Calculated properties

Tin-site chromium in pyrite-type O2Sn (1 in 8) was studied in optB88-vdW (remark: doubtful: it includes the strain energy of another functional's geometry), where its substitutional energy equals -0.43 eV.
Within PBE, a tetragonal ordered Si2.5Ge1.5C(100) slab (I-4m2) (7.1 Å film) is found to have a mean nearest-neighbour distance of 2.095 Å, a z_max − z_min of the slab's atomic positions of 6.224 Å and a minimum nearest-neighbour distance of 1.844 Å.
orthorhombic Ge5SiW3 (Fmm2) was studied in PBE, where its electronic density of states near the Fermi level (within about 0.2 eV) equals 0.251 states/eV per atom.
Ta4NbC5 (R-3m) was studied in PBE, where its electronic density of states near the Fermi level (within about 0.4 eV) equals 0.337 states/eV per atom.
Oxygen-site chlorine in orthorhombic Cu2O (Cmme) (under +2.4% of biaxial strain in the (110) plane, 1 in 8) was studied in PBE, where its unit-cell edge length a equals 6.243 Å, its unit cell dimension b equals 6.239 Å, its lattice constant c equals 4.412 Å, its average distance from the dopant site to its 4 nearest neighbors equals 2.225 Å and its volume change per atom equals 6.964 %.
Neutral phosphorus on the gallium site in cubic ordered Al0.75Ga0.25P (P-43m) (32-atom cell) was studied in HSE06@PBE, where its theoretical widest gap in the density of states around EF equals 1.068 eV and its theoretical E_gap (HOMO-LUMO) equals 0.578 eV.
A sheet of WMo2S3Se3 (Cm) (1 layer) was studied in PBE+D3(BJ) (remark: doubtful), where its EA equals 3.72 eV.
a L10-ordered GaMn(110) slab (13.4 Å film) was studied in PBE, where its magnetic moment per atom equals 1.37 μ_B/atom.
Within PBE, hexagonal C2SiW (P63mc) is found to have a unit-cell edge length a of 3.110 Å and a lattice constant c of 11.26 Å.
triclinic Fe2NiPdPt2 (P1) was studied in r2SCAN, where its magnetic moment per atom equals 1.38 μ_B/atom.
Within MACE-MPA-0 (machine-learned potential), monoclinic CoFe2MnNi2Pt2 (C2/m) is found to have a compression modulus of 193 GPa.
Within r2SCAN, neutral silver on the lithium site (next to 4 Al and 4 Li) in cubic AgAlLi2 (F-43m) (32-atom cell) is found to have an electronic density of states near the Fermi level (within about 0.4 eV) of 0.308 states/eV per atom.